compound, symmetry, system, theory, result
PtAg, R3̄m, under biaxial strain of +0.5% in the (0001) plane, EAM (force field), ΔE vs. the undeformed cell 0.723 meV atom⁻¹; ⟨σ∥⟩ (tension positive) 1.452 GPa
HfFe₂B₂, I4/mmm, under biaxial strain of +1.5% in the (001) plane, MACE-MPA-0 (machine-learned potential), ΔE vs. the undeformed cell 5.904 meV atom⁻¹; ⟨σ∥⟩ (tension positive) 5.853 GPa
Hg₃Zn₅S₆Se₂, P3m1, under biaxial strain of +1.6% in the (0001) plane, Stillinger-Weber (force field), ΔE vs. the undeformed cell 4.270 meV atom⁻¹; ⟨σ∥⟩ (tension positive) 1.922 GPa
Co₂AuSn, P4/mmm, under biaxial strain of -2% in the (100) plane, PET-OMat-S (machine-learned potential), ΔE vs. the undeformed cell 9.447 meV atom⁻¹; ⟨σ∥⟩ (tension positive) -5.459 GPa
BaCa₅O₆, C2/m, under biaxial strain of +1.5% in the (001) plane, SevenNet-l3i5 (machine-learned potential), ΔE vs. the undeformed cell 4.016 meV atom⁻¹; ⟨σ∥⟩ (tension positive) 2.709 GPa
Mg2ZrPbO6, R3, +1% biaxial strain in the (0001) plane, MACE-MPA-0+D3(BJ) (machine-learned potential), ΔE vs. the undeformed cell 2.165 meV atom⁻¹; ⟨σ∥⟩ (tension positive) 2.869 GPa
In₄N₂AsSb, P4̄m2, "+1.5% strain along [100], no Poisson relaxation", PET-OMat-S (machine-learned potential), "ΔE vs. the undeformed cell 1.566 meV atom⁻¹; σ (uniaxial, tension positive) 1.373 GPa"
Al₈N₄AsP₃, Cm, [010] axis strained uniaxially by +0.75%, PBEsol, "ΔE vs. the undeformed cell 0.359 meV atom⁻¹; σ (uniaxial, tension positive) 1.148 GPa"